CCSD(T)//PBE0-D3(BJ) predicts that the gas-phase reaction Hacac → CH3C(OH)CHCO + CH3 (Hacac: acetylacetone (enol)) has a ΔH_r(T = 298 K) of 369.1 kJ/mol.